DFT results

[r²SCAN+rVV10] monolayer PbTe (SnS type), initialized with a polar distortion and relaxed (remark: not checked against measurements; it has no polar well): closest Pb–Te contact around 5-coordinate Pb = 3.00 angstrom, longest Pb–Te bond length (5-fold coordinated Pb) = 3.27 angstrom